r²SCAN gives F trapped at a vacancy in Ti in P63/mmc (F next to 5 Ti) a minimum F-Ti distance of 2.12 Å and a distance from F to the nearest ideal Ti lattice site (vacant) of 1.98 Å.